## dissociation of adsorbed SiBr2I into SiBrI* and Br* on Si-terminated C54 TiSi2(111)
rev-vdW-DF2 results
Si-Br bond length in the transition state (breaking bond): 3.02 Å
magnitude of the TS imaginary frequency with the slab atoms held fixed: 37 1/cm
transition-state net Bader charge of the adsorbate: -0.72 e
zero-point energy correction to the forward activation energy: -0.01 eV

## the reaction SiBr3CH3* → SiBr2CH3* + Br* on Si-terminated Mo3Si(110)
rev-vdW-DF2 results
remark: DFT didn't follow the whole path
Si-Br bond length in the transition state (breaking bond): 2.36 Å
magnitude of the TS imaginary frequency with the slab atoms held fixed: 84 1/cm
transition-state net Bader charge of the adsorbate: -0.18 e
zero-point energy correction to the forward activation energy: -0.01 eV

## the reaction SiBr* → Br* + Si* on Si-terminated tetragonal WSi2(112)
rev-vdW-DF2 results
Si-Br bond length in the transition state (breaking bond): 2.41 Å
magnitude of the TS imaginary frequency with the slab atoms held fixed: 53 1/cm
transition-state net Bader charge of the adsorbate: -0.19 e
zero-point energy correction to the forward activation energy: -0.01 eV

## SiBr3Cl* → SiBr2Cl* + Br* on the Si-terminated tetragonal MoSi2(112) surface
rev-vdW-DF2 results
Si-Br bond length in the transition state (breaking bond): 2.29 Å
magnitude of the TS imaginary frequency with the slab atoms held fixed: 75 1/cm
transition-state net Bader charge of the adsorbate: -0.29 e
zero-point energy correction to the forward activation energy: -0.02 eV

## reaction SiBr2Cl* → SiBrCl* + Br* on Si-terminated ZrSi2(021) (axes c < a < b)
rev-vdW-DF2 results
Si-Br bond length in the transition state (breaking bond): 2.85 Å
magnitude of the TS imaginary frequency with the slab atoms held fixed: 18 1/cm
transition-state net Bader charge of the adsorbate: -0.74 e
zero-point energy correction to the forward activation energy: -0.03 eV

## surface decomposition of SiBrCl3* to SiCl3* + Br* on the Si termination of NbSi2(10-12)
rev-vdW-DF2 results
Si-Br bond length in the transition state (breaking bond): 2.36 Å
magnitude of the TS imaginary frequency with the slab atoms held fixed: 87 1/cm
transition-state net Bader charge of the adsorbate: -0.24 e
zero-point energy correction to the forward activation energy: -0.02 eV

## the reaction SiBr* → Br* + Si* on Mo(110)
rev-vdW-DF2 results
remark: the saddle is mainly another motion than the bond's breaking
Si-Br bond length in the transition state (breaking bond): 2.32 Å
magnitude of the TS imaginary frequency with the slab atoms held fixed: 43 1/cm
transition-state net Bader charge of the adsorbate: -0.43 e
zero-point energy correction to the forward activation energy: -0.01 eV